| compound | space group | system | theory | result | experiment |
|---|---|---|---|---|---|
| Ga4AlInN6 | R3 | -1% biaxial strain in the (11-20) plane | DFT (PBEsol) | calculated bandgap energy 1.79 eV | - |
| Hf₃Mn₂Ag | P4/mmm, No. 123 | pressure: 10 GPa | HSEsol | calculated bandgap energy 0.00 eV | - |
| HfAg | P4/nmm, No. 129 | - | HSEsol | calculated bandgap energy 0.00 eV | - |
| In₄GaP₄As | I4̄m2, No. 119 | - | DFT (PBEsol) | a-axis lattice constant 4.119 Å; lattice constant c 29.22 Å; mass per unit volume 4.874 g cm⁻³; avg. NN distance r_NN 2.507 Å | - |
| ZrSb | P2₁3, No. 198 | - | PET-OMat-S (machine-learned potential) | volume per atom 22.9 A^3/atom | - |
| MoRuCoAl | Pmmm | on the lattice of TaRuCoAl | DFT (PBEsol) | orbital magnetic moment μ_L of the most magnetic species 0.064 μ_B | - |
| LiNbIrGa | F4̄3m, No. 216 | - | r2SCAN meta-GGA | m_h* (harmonic average over directions) 0.268 m0; Hill-averaged shear modulus G_H 88.85 GPa; VRH Young's modulus 229.7 GPa; c11 252.2 GPa; c12 150.6 GPa | - |
| Cu2ZnSiSe4 | Pmn21 | - | mBJ | calculated bandgap energy 1.30 eV | band gap 2.2 eV (wurtz-stannite, 300 K, indirect) |